{"compound": "monoclinic AgCuNa₄P₂", "space_group": "C2/m", "method": "r²SCAN", "E(VB) − E(VB−1) [eV]": 0.10}
{"compound": "triclinic C₁₁H₁₃ClN₂O", "space_group": "P1̄", "method": "r2SCAN+rVV10 shifted to the HSE06 gap", "n(0)": 1.78, "high-frequency dielectric constant": 3.18, "n at 589 nm": 1.84, "optical anisotropy Δn in the long-wavelength limit": 0.420, "birefringence Δn at 589 nm": 0.497, "V-number": 18}
{"compound": "monoclinic BiY₆Sb₂Te₃", "space_group": "C2/m", "method": "r2SCAN+rVV10", "mean Y Bader volume [Å3]": 17.1, "mean Bi Bader volume [Å3]": 43.0, "mean Sb Bader volume [Å3]": 41.9, "mean Te Bader volume [Å3]": 41.8}
{"compound": "monoclinic Zn₂PtCa₈", "space_group": "C2/m", "method": "r²SCAN", "width of the hyperbolic region [eV]": 0.00, "avg. Im ε_inter for λ from 800 to 2500 nm": 29}
{"compound": "tetragonal Ga₄CuPd", "space_group": "I4/mcm", "method": "r²SCAN", "D(E_F) [per eV per atom]": 0.36}
{"compound": "rhombohedral RbTlB₂F₈", "space_group": "R3̄m", "method": "r2SCAN shifted to the HSE06 gap", "energy at which direct absorption first reaches 1 per micrometre [eV]": 7.63, "theoretical absorption edge offset above E_g [eV]": 0.55, "energy at which direct absorption first reaches 10 per micrometre [eV]": 7.73, "589 nm absorption coefficient due to k-conserving transitions [per μm]": 0.00, "ideal solar cell efficiency for a 0.5 μm thick absorber with direct absorption only [%]": 0.0}
{"compound": "tetragonal Y₃CSb", "space_group": "P4/mbm", "method": "r²SCAN", "absorption cross section per unit volume of a small sphere in water from 400 to 700 nm [μm²/μm³]": 18, "absorption cross section per unit volume of a small sphere in water from 700 to 1350 nm [μm²/μm³]": 8.5}
{"compound": "tetragonal IrRhNi", "space_group": "I4mm", "method": "r²SCAN", "volume [Å³/atom]": 12.9}